Simulation summary

Within SCAN, neutral V_In in ordered In0.25Al0.75N (No. 156) (32 atoms per supercell) is found to have a calculated HOMO-LUMO energy gap ΔEHL of 0.000 eV. Within DFT-PBE, Zn_Ga in ordered In0.5Ga0.25Al0.25N (No. 82) (site fraction 1/4) is found to have an energy of substitution of 2.40 eV. Within PBE+D3, the (111) surface plane of Ag (thickness t = 16.4 Å) is found to have an E_vac − EF of 4.43 eV. Experimentally, it has a work function of 4.5 eV (single crystal, (111) face, 298 K, UPS secondary electron cutoff). The (010) surface plane of ordered PbS0.6Se0.4 (No. 71) (thickness t = 6.1 Å) was studied in PW91 (remark: doubtful: it includes the strain energy of another functional's geometry), where its surface energy γ equals 0.18 J/m2.